First-principles data

| formula | space group | case | functional | remark | electron work function [eV] |
|---|---|---|---|---|---|
| Ti-Ta-Nb compound Ti2TaNb8 | C2/m, No. 12 | (001) face, 12.3 Å thick | r2SCAN | - | 3.7 |
| RhGa4 | P-421c | (001) surface, 9.7 Å film | BLYP | - | 3.9 |
| V-Rh compound V3Rh2 | I4/mmm, No. 139 | (101) face, 8.6 Å thick | PBEsol | - | 4.4 |
| Sc-Ru-Rh-Ga compound Sc3RuRh2Ga3 | P-62m, No. 189 | (10-10) face, 6.3 Å thick | r2SCAN | - | 3.8 |
| Ti-Ta-In compound Ti3TaIn2 | P4/mmm, No. 123 | (110) face, 9.3 Å thick | r2SCAN+SOC | - | 4.5 |
| Ti-Mn-Al compound TiMnAl2 | P4/mmm, No. 123 | (110) face, 3.9 Å thick | PBEsol | - | 4.3 |
| Ba-Ca-Mg compound Ba6CaMg | I4/mmm, No. 139 | (100) face, 9.5 Å thick | PBEsol | - | 2.5 |
| V-Cr-Ru-Ga compound VCrRuGa | F-43m, No. 216 | (110) face, 8.4 Å thick | PBEsol | doubtful | 4.7 |
| Sc-Ir-Zn compound Sc3Ir2Zn | P4/mmm, No. 123 | (110) face, 6.7 Å thick | HSE06 | - | 3.9 |
| zirconium molybdenum germanide (ZrMoGe) | Pnma, No. 62 | (100) face, 3.5 Å thick | r2SCAN | - | 3.3 |
| Cs2NiPo2 | Immm, No. 71 | (010) face, 12.6 Å thick | r2SCAN+rVV10 | - | 3.4 |
| RuB | - | (10-10) film, about 12 Å thick, with C for the outermost B | PBEsol | - | 5.1 |